Computed values

hybrid DFT (HSE06) predicts that tantalum- and nitrogen-doped tetragonal HfO2 (space group P42/nmc) with Ta on 3.12% of the cation sites and N on 1.56% of the anion sites (fully relaxed, single Hf31TaO63N SQS) (remark: not checked against measurements; the tetragonal cell is distorted, and is tetragonal only on average) has a computed bandgap (counting any defect levels) of 5.55 eV. HSE06 on r²SCAN+rVV10 geometries predicts that rutile TiO2 ((110) film strained 50% of the way to the lattice of IrO2, space group Cmm2) (remark: not checked against measurements) has a computed bandgap of 3.49 eV. HSE06 on r²SCAN+rVV10 geometries gives polar orthorhombic (Pca21) HfO2 with La on 12.5% of the cation sites and compensating vacancies on 3.12% of the O sites ((001) film at 0% biaxial strain, one quasi-random Hf28La4O62 cell) (remark: not checked against measurements) a computed bandgap (counting any defect levels) of 5.46 eV. DFT (PBEsol) gives a (001)-stacked superlattice of SrO and BaO, both in the sodium chloride structure (P4/nmm phase, 2/2 cation-layer periodicity, no external stress) (remark: not checked against measurements) a computed bandgap of 2.03 eV. r²SCAN+rVV10 predicts that wurtzite Al0.75Sc0.25N with Ca on 18.8% of the cation sites and compensating vacancies on 6.25% of the N sites (stress-free, one quasi-random Al27Sc12Ca9N45 cell) (remark: the same calculation in HSE06 missed its lab check) has a computed bandgap (counting any defect levels) of 1.53 eV. DFT (PBEsol) gives SrTiO3 in the perovskite structure with 2 La and 2 Sc substituting for Sr and Ti, respectively, per 8 f.u. (one quasi-random cell, stress-free, space group Cc) (remark: not checked against measurements; its symmetry isn't settled) a computed bandgap of 2.33 eV. HSE06 on r²SCAN+rVV10 geometries predicts that wurtzite GaN containing 25 at.% antimony relative to total cations (zero external stress, single Ga36Sb12N48 SQS cell, concerted ferroelectric switching via layered hexagonal geometry) (remark: an electronic state is unsure) has a computed bandgap (at the transition state) of 1.06 eV. DFT (LDA) predicts that monoclinic (P21/c) ZrO2 with Bi on 12.5% of the cation sites and compensating vacancies on 3.12% of the O sites (stress-free, one quasi-random Zr28Bi4O62 cell) (remark: not checked against measurements; the monoclinic phase is strongly distorted) has a computed bandgap (counting any defect levels) of 2.43 eV. DFT (LDA) gives polar orthorhombic (Pca21) HfO2 with Sr on 3.12% of the cation sites and compensating vacancies on 1.56% of the O sites ((111) film at -1% biaxial strain, one quasi-random Hf31SrO63 cell) (remark: not checked against measurements) a computed bandgap (counting any defect levels) of 3.65 eV. DFT (LDA) gives Y/P-codoped Hf0.5Zr0.5O2 in the antipolar Pbca phase, 9.38 cation% Y and 9.38 cation% P (fully relaxed, single Hf13Zr13Y3P3O64 SQS) (remark: not checked against measurements) a computed bandgap (counting any defect levels) of 3.52 eV. DFT (PBEsol) predicts that P21/c ZrO2 with 3.12% of the cations replaced by Mg, charge-balanced by O vacancies at 1.56% site concentration (fully relaxed, single Zr31MgO63 SQS) (remark: not checked against measurements) has a computed bandgap (counting any defect levels) of 3.56 eV. hybrid DFT (HSE06) predicts that the monoclinic P21/c phase of HfO2 with 3.12% of the O atoms removed for charge compensation and 6.25% of the cations replaced by Sr, layer by layer, in adjacent cation planes normal to the b axis of the ferroelectric phase (Hf30Sr2O62 supercell, cell shape and volume relaxed to zero stress) (remark: not checked against measurements) has a computed bandgap (counting any defect levels) of 5.77 eV. HSE06 on r²SCAN+rVV10 geometries predicts that planar-constrained hexagonal h-GaN with 8.33% of the cations replaced by La (on a wurtzite-phase (0001) template at +3% epitaxial strain, single quasirandom Ga44La4N48 supercell) (remark: this method missed its lab check) has a computed bandgap (counting any defect levels) of 2.55 eV. DFT (LDA) gives antipolar Pbca-ZrO2 with 6.25% of the host cations replaced by nickel and 3.12% of the oxygen sites left vacant to compensate (fully relaxed, single Zr30Ni2O62 SQS) (remark: not checked against measurements) a computed bandgap (counting any defect levels) of 0.62 eV. r²SCAN+rVV10 gives the 180° domain wall on (11-20) in wurtzite AlN (the armchair inversion boundary, at +2% biaxial strain across the polar axis) (remark: not checked against measurements; small changes of the gap are unreliable) a computed bandgap (of a single domain, on the supercell's k-mesh) of 4.47 eV, a computed bandgap (with the walls, on the supercell's k-mesh) of 4.35 eV, an upward shift of the valence band top from its single-domain position of 0.09 eV and an E_c − E_c(single domain) of -0.03 eV. HSE06 on r²SCAN+rVV10 geometries gives wurtzite-phase ZnO ((0001) thin film under -1% biaxial strain) (remark: this method missed its lab check) a computed bandgap of 2.56 eV. HSE06 on r²SCAN+rVV10 geometries predicts that a 5-layer stack of BN in Ab Ca Ab Ca Ac stacking (stacking listed bottom to top, anions in uppercase) (remark: not checked against measurements) has a computed bandgap of 5.65 eV. r²SCAN+rVV10 predicts that antipolar Pbca-HfO2 with 6.25% of the host cations replaced by aluminum and 1.56% of the oxygen sites left vacant to compensate (on a (001) polar-phase template at -2% epitaxial strain, in its own energetically favored orientation, one Hf30Al2O63 quasirandom configuration) (remark: not checked against measurements) has a computed bandgap (counting any defect levels) of 4.17 eV. r²SCAN+rVV10 predicts that Pca2₁ HfO2 ((001) thin film under +3% biaxial strain) (remark: not checked against measurements) has a computed bandgap of 5.01 eV. HSE06 on r²SCAN+rVV10 geometries predicts that a bilayer heterojunction with a PtSe2 top layer and a polar CuInP2Se6 bottom layer (√3×√3 overlayer rotated by 30° on a 1×1 polar layer strained to match it, the polar layer's out-of-plane polarization pointing away from PtSe2, which sits on the face lacking Cu) (remark: not checked against measurements) has a computed bandgap of 1.69 eV. HSE06 on r²SCAN+rVV10 geometries gives the rock-salt phase of Al0.75Sc0.25N containing 4.17 at.% Mg (cation basis) and 4.17 at.% O (anion basis) (fully relaxed, single Al34Sc12Mg2N46O2 SQS) (remark: this method missed its lab check) a computed bandgap (counting any defect levels) of 3.09 eV. DD-PBE0 on r²SCAN+rVV10 geometries predicts that (Y, Ta) co-doped anatase TiO2 (1 Y_Ti + 1 Ta_Ti in 8 f.u.) (lowest-energy config. found, stress σ = 0, s.g. P1) (remark: not checked against measurements) has a computed bandgap of 3.67 eV. HSE06 on r²SCAN+rVV10 geometries gives wurtzite-type GaN doped with magnesium on 2.08% of the cation sites and oxygen on 2.08% of the anion sites (zero external stress, single Ga47MgN47O SQS cell, concerted ferroelectric switching via layered hexagonal geometry) a computed bandgap (at the transition state) of 2.73 eV. HSE06 on r²SCAN+rVV10 geometries gives antipolar orthorhombic (Pbca) ZrO2 with Ge on 6.25% of the cation sites (clamped to the polar phase's (111) plane at +3% biaxial strain, in its own lowest orientation, one quasi-random Zr30Ge2O64 cell) (remark: not checked against measurements) a computed bandgap (counting any defect levels) of 4.93 eV. DFT (r2SCAN) predicts that monoclinic Hf0.5Zr0.5O2 (P21/c) alloyed with La and Ta at 12.5% and 12.5% of the metal sites, respectively (fully relaxed, single Hf12Zr12La4Ta4O64 SQS) (remark: not checked against measurements) has a computed bandgap (counting any defect levels) of 3.76 eV. DD-PBE0 on r²SCAN+rVV10 geometries gives a superlattice of alternating rutile TiO2 and GeO2 layers in the (001) orientation (1 and 1 cation planes in turn, stress-free, space group Cmmm) (remark: not checked against measurements) a computed bandgap of 2.87 eV. HSE06 on r²SCAN+rVV10 geometries predicts that polar o-Hf0.5Zr0.5O2 with 12.5% of the cations replaced by Yb and 3.12% of the O sites left vacant as compensation (zero stress, one Hf14Zr14Yb4O62 SQS supercell, coherent switching, oxygen moving across the cation planes, Pbcm pathway) (remark: 4f levels left out) has a computed bandgap (at the transition state) of 4.80 eV. HSE06 on r²SCAN+rVV10 geometries predicts that the polar Pca2₁ phase of HfO2 with 12.5 cat.% Al and 12.5 cat.% Ta (no applied stress, one quasirandom Hf24Al4Ta4O64 supercell, single-domain homogeneous reversal by way of the T phase (P4_2/nmc)) (remark: the tetragonal structure is no minimum here, so the path may pass by others) has a computed bandgap (at the transition state) of 5.51 eV. HSE06 on r²SCAN+rVV10 geometries gives planar-constrained hexagonal h-GaN with 33.3% of the cations replaced by La (on a wurtzite-phase (0001) template at 0% epitaxial strain, single quasirandom Ga32La16N48 supercell) (remark: this method missed its lab check) a computed bandgap (counting any defect levels) of 1.84 eV. DFT (r2SCAN) gives layered h-GaN (constrained flat) with 25% Sc on the cation sublattice and the dopants successively filling adjacent c-planes (Ga36Sc12N48 supercell, cell shape and volume relaxed to zero stress) (remark: the same calculation in HSE06 missed its lab check) a computed bandgap (counting any defect levels) of 1.57 eV. DFT (PBEsol) gives wurtzite AlN with Y on 25% of the cation sites, with the dopants confined to every second basal plane (stress-free, Al36Y12N48 cell) (remark: the same calculation in HSE06 missed its lab check) a computed bandgap (counting any defect levels) of 2.51 eV. DFT (PBEsol) gives perovskite CaTiO3 with 3 Zr for Ti in 8 formula units (one quasi-random cell, stress-free, space group P1) (remark: not checked against measurements) a computed bandgap of 2.63 eV.